Simulation summary

[r2SCAN+rVV10] isolated Mg adatom at the B-type step (triangular microfacet) on Ag(111): distance to the nearest Ag atom (at the step's foot) = 2.73 Å, Bader charge (at the step's foot) = 1.23 e, magnitude of its Hirshfeld spin moment (at the step's foot) = 0.00 μB